TlAg2AsSe4 (I222); r2SCAN+rVV10; states at the Fermi level 0.023 per eV per atom
TaWFe4 (F-43m); r2SCAN; states at the Fermi level 0.50 per eV per atom